Simulation summary

[r2SCAN] Ag2BiSbO4 (C2) (remark: doubtful: two programs disagree under PBEsol): hole effective mass (harmonic mean over directions) = 1.878 mₑ